Simulation summary

Crystal; Space group; System; Theory; Result
MnAl; P4/mmm; Hf substituting for Mn, 1 in 16; PBEsol; "density of states N(E) averaged over approximately E_F ± 0.4 eV 0.624 states/eV per atom; spin polarization near E_F -29.63 %; net magnetic moment of the simulation cell (spin only) 33.62 μ_B; maximum local spin moment 2.548 μ_B"
Zr5Ge3O; P63/mcm; neutral O vacancy, 36-atom cell, from the pure elements; r2SCAN; formation enthalpy 5.25 eV